Computed values

r2SCAN+rVV10 shifted to the HSE06 gap predicts that La2OCl3 (space group C2/m) has a zero-frequency electronic refractive index of 2.25, a high-frequency relative permittivity of 5.05, a refractive index at 589 nm of 2.75, a long-wavelength refractive-index anisotropy of 0.092, a double refraction for 589 nm light of 2.205 and an E_onset (direct absorption, α = 1/μm) of 1.79 eV.

r2SCAN shifted to the HSE06 gap+SOC predicts that TeBr2 (tellurium(II) bromide) (space group P1) has a zero-frequency electronic refractive index of 2.91, a high-frequency relative permittivity of 8.46, a refractive index at 589 nm of 3.30, a long-wavelength refractive-index anisotropy of 0.418, a double refraction for 589 nm light of 0.313 and an E_onset (direct absorption, α = 1/μm) of 1.61 eV.

r2SCAN+rVV10 shifted to the HSE06 gap predicts that Ca2Rb2AsP (space group P4mm) has a zero-frequency electronic refractive index of 2.33, a high-frequency relative permittivity of 5.43, a refractive index at 589 nm of 2.63, a long-wavelength refractive-index anisotropy of 0.017, a double refraction for 589 nm light of 0.006 and an E_onset (direct absorption, α = 1/μm) of 2.56 eV.

r2SCAN shifted to the HSE06 gap predicts that Cu4P3Se4 (space group P-1) has a zero-frequency electronic refractive index of 3.03, a high-frequency relative permittivity of 9.18, a refractive index at 589 nm of 3.67, a long-wavelength refractive-index anisotropy of 0.326, a double refraction for 589 nm light of 0.460 and an E_onset (direct absorption, α = 1/μm) of 1.98 eV.

r2SCAN shifted to the HSE06 gap gives MnRbAtO6 (space group P312) a zero-frequency electronic refractive index of 2.06, a high-frequency relative permittivity of 4.25, a refractive index at 589 nm of 2.19, a long-wavelength refractive-index anisotropy of 0.265, a double refraction for 589 nm light of 0.359 and an E_onset (direct absorption, α = 1/μm) of 2.68 eV.

r2SCAN+rVV10 shifted to the HSE06 gap predicts that Tl2CuNpCl8 (space group P2/m) has a zero-frequency electronic refractive index of 2.00, a high-frequency relative permittivity of 4.02, a refractive index at 589 nm of 2.24, a long-wavelength refractive-index anisotropy of 0.176, a double refraction for 589 nm light of 0.305 and an E_onset (direct absorption, α = 1/μm) of 1.88 eV.

r2SCAN+U shifted to the HSE06 gap gives FeCoFrF6 (space group Imma) a zero-frequency electronic refractive index of 1.57, a high-frequency relative permittivity of 2.47, a refractive index at 589 nm of 1.59, a long-wavelength refractive-index anisotropy of 0.032, a double refraction for 589 nm light of 0.039 and an E_onset (direct absorption, α = 1/μm) of 3.90 eV.

r2SCAN+rVV10 shifted to the HSE06 gap predicts that C3H3O3N2Br (space group P21/m) has a zero-frequency electronic refractive index of 1.79, a high-frequency relative permittivity of 3.21, a refractive index at 589 nm of 1.84, a long-wavelength refractive-index anisotropy of 0.454, a double refraction for 589 nm light of 0.513 and an Abbe number V_d of 23.